Calculated properties

Crystal, Theory, Remark, Shortest bond from adsorbate W to surface W [Å], Shortest bond from adsorbate C to surface W [Å], Shortest bond from adsorbate H to surface W [Å], Shortest bond from adsorbate O to surface W [Å], W-C bond length within the adsorbate [Å], W-H bond length within the adsorbate [Å]
WO2(C2H4)Cl adsorbed on the W (110) facet, rev-vdW-DF2, "some starts fell apart, so it may be short-lived", 2.48, 2.24, 2.10, 2.09, 2.29, 2.00